cobalt sulfarsenide (CoAsS) (P2$_{1}$3) by r2SCAN meta-GGA -> onset of strong absorption (10 per μm) 1.641 eV, reflectance at 589 nm 52.90 %, refractive index at 589 nm 5.232, extinction coefficient at 589 nm 2.365, refractive index at 193 nm 1.383, extinction coefficient at 193 nm 2.224